Computed values

According to DFT (r2SCAN), Ru₂La₂GeSi (P4mm, no. 99) has a density of states within about 0.4 eV of the Fermi level of 0.653 states/eV per atom.